Task: estimate the r²SCAN+rVV10 result for MnAs4 in P21/c.
Answer: largest atom-resolved magnetic moment 4.01 Bohr magnetons, μ_0M_s 0.00 T, magnitude of the spin polarization at the Fermi level 0.0 % and min(E_non-FM) − E_FM -15.9 meV per magnetic atom

Q: What does DFT-r2SCAN give for TlNi2Se2 in I4/mmm?
A: The largest atom-resolved magnetic moment is 0.78 Bohr magnetons, the μ_0M_s is 0.00 T, the magnitude of the spin polarization at the Fermi level is 0.0 % and the min(E_non-FM) − E_FM is -9 meV per magnetic atom.